First-principles data

When Mo is calculated with PET-OMAD-S (machine-learned potential), the B_0 is 259 GPa. As measured, it has a bulk modulus of 261 GPa (293 K).

When Co2Cu3Pd3 in Pmmn, orthorhombic (2 + 2 superlattice) is calculated with PBEsol+DMFT, the maximum dynamically screened moment of a d shell in the paramagnetic state is 1.867 μ_B and the largest instantaneous d-shell magnetic moment is 1.966 μ_B.

We ran PET-OMat-S (machine-learned potential) on L10 NiFe and found that its ΔE_f is -0.06 eV atom⁻¹.

When LuTaS4 in P2/m, monoclinic is calculated with r2SCAN+D3(BJ), the ΔE_f is -1.63 eV atom⁻¹.

We ran DFT (r2SCAN) on Sc2CoNiZn2 in Pmma, orthorhombic (1 + 1 superlattice) and found that its mean bond length at the Ni site for 12-fold coordination is 2.726 angstrom.

When MgCdAt4 in I-4 (1 + 1 superlattice) is calculated with hybrid DFT (HSE06), the effective mass of electrons is 0.26 mₑ.

When MnCr in P4/nmm (2 + 2 superlattice) is calculated with DFT (r2SCAN), the average volume per atom is 10.9 Å3/atom.

When Ca2La2Zn2Al in R3m, rhombohedral (4 + 4 superlattice) is calculated with PET-OMat-S (machine-learned potential), the B_0 is 31 GPa.